Calculated properties

Q: What does DFT-LDA give for copper zinc tin selenide (Cu2ZnSnSe4) (space group P4mm)?
A: The density of states within about 0.2 eV of the Fermi energy is 0.492 states/eV per atom.